r2SCAN gives a P atom occupying an O lattice site in 3R-AgAlO2 (substituted fraction x = 1/26) a cell spin magnetic moment of 1 μB and a largest on-site spin moment of 0.355 μB. r2SCAN gives a neutral vacancy on the In sublattice (site 1 of 4) in monoclinic In4AlP2As3 in Cm (supercell size: 30 atoms) (remark: doubtful: the moment doesn't fit the electron count, so bands are partly filled on this k-mesh) a cell spin magnetic moment of 2.07 μB and a largest on-site spin moment of 0.352 μB. r2SCAN gives a Ga atom occupying a Si lattice site in a sheet of SiS2 (with 6.25% gallium) (remark: doubtful) a cell spin magnetic moment of 1 μB. r2SCAN+rVV10 predicts that a Fe atom occupying a Mn lattice site in ilmenite-type NaMnCl3 (substituted fraction x = 1/6) has a cell spin magnetic moment of 29 μB and a largest on-site spin moment of 4.516 μB. WC gives a Ti atom occupying a Cd lattice site in hexagonal CdS (with 25% titanium) a cell spin magnetic moment of 1.959 μB and a largest on-site spin moment of 1.715 μB. PBEsol predicts that a neutral vacancy on the Te sublattice (site 6 of 7) in trigonal W2Mo2STe7 in P3m1 (supercell size: 36 atoms) has a cell spin magnetic moment of 1.974 μB and a largest on-site spin moment of 0.730 μB. PBEsol predicts that an Al atom occupying a Sn lattice site in orthorhombic Cd3ZnSn2O8 in Imm2 (substituted fraction x = 1/4) (remark: doubtful) has a cell spin magnetic moment of 1 μB. TM gives Co substituting for Sn in pyrite-type SnO2 in Pa-3 (1 in 8) a cell spin magnetic moment of 1 μB and a largest on-site spin moment of 0.650 μB. PBEsol gives an I atom occupying a Te lattice site in triclinic Ag2ZnSnS3Te in P1 (substituted fraction x = 1/5) (remark: doubtful) a cell spin magnetic moment of 0.235 μB and a largest on-site spin moment of 0.040 μB. PBEsol predicts that a Bi atom occupying a Si lattice site in orthorhombic MgCu2SiSe4 in Pmn2_1 (substituted fraction x = 1/4) (remark: doubtful) has a cell spin magnetic moment of 0.200 μB and a largest on-site spin moment of 0.021 μB. LDA predicts that a neutral vacancy on the Ba sublattice (next to 1 I and 10 P) in monoclinic Ba2P7I in P2_1/m (supercell size: 40 atoms) (remark: doubtful: the moment doesn't fit the electron count, so bands are partly filled on this k-mesh) has a cell spin magnetic moment of 0.952 μB and a largest on-site spin moment of 0.127 μB. TM gives an O atom occupying a F lattice site (4-fold site) in rhombohedral NaF3 in R-3m (substituted fraction x = 1/24) a cell spin magnetic moment of 0.999 μB and a largest on-site spin moment of 0.523 μB. r2SCAN gives a neutral native Ga interstitial in trigonal Ga3AlNP3 in P3m1 (supercell size: 32 atoms) (remark: doubtful) a cell spin magnetic moment of 0.112 μB and a largest on-site spin moment of 0.030 μB. r2SCAN+rVV10 gives Y substituting for Ti in ilmenite NiTiO3 in R-3 (1 in 8) (remark: not the ground state) a cell spin magnetic moment of 15 μB and a largest on-site spin moment of 1.641 μB. PBEsol gives a K atom occupying a Ca lattice site in rock-salt CaO in Fm-3m (substituted fraction x = 1/16) (remark: doubtful: the moment doesn't fit the electron count, so bands are partly filled on this k-mesh) a cell spin magnetic moment of 0.779 μB and a largest on-site spin moment of 0.091 μB. r2SCAN predicts that a Ge atom occupying an Al lattice site in orthorhombic LiAlSi2O6 in C222 (substituted fraction x = 1/4) has a cell spin magnetic moment of 1 μB and a largest on-site spin moment of 0.287 μB. r2SCAN predicts that Ge substituting for B (site 2 of 2) in Ca4LuB3O10 in Cm (1 in 6) has a cell spin magnetic moment of 1 μB and a largest on-site spin moment of 0.123 μB. HSE06 gives a neutral vacancy on the Fe sublattice in tetragonal FeIn2S4 in I-42m (supercell size: 35 atoms) a cell spin magnetic moment of 18 μB and a largest on-site spin moment of 3.682 μB. r2SCAN+D4 gives a neutral vacancy on the Cs sublattice in tetragonal Cs2SbOF5 in I4mm (supercell size: 36 atoms) a cell spin magnetic moment of 1 μB and a largest on-site spin moment of 0.280 μB. r2SCAN predicts that a Ni atom occupying a Co lattice site in trigonal Ru5Co in P-3m1 (with 16.7% nickel) (remark: doubtful) has a cell spin magnetic moment of 7.921 μB. r2SCAN predicts that a neutral Zn-on-Ni antisite (site 1 of 2) in Ni4ZnO5 in C2/m (30-atom cell) (remark: not the ground state) has a cell spin magnetic moment of 22 μB and a largest on-site spin moment of 1.690 μB. WC gives an In atom occupying a Si lattice site in monoclinic Lu2Si2O7 in C2/m (substituted fraction x = 1/8) a cell spin magnetic moment of 0.983 μB and a largest on-site spin moment of 0.592 μB. HSE06 predicts that a Ru atom occupying a Ca lattice site in fluorite CaF2 (substituted fraction x = 1/8) has a cell spin magnetic moment of 4 μB and a largest on-site spin moment of 3.536 μB. r2SCAN+rVV10 gives a Nb atom occupying a Cr lattice site in monoclinic CoCrO4 in C2/c (substituted fraction x = 1/6) a cell spin magnetic moment of 19 μB and a largest on-site spin moment of 2.704 μB.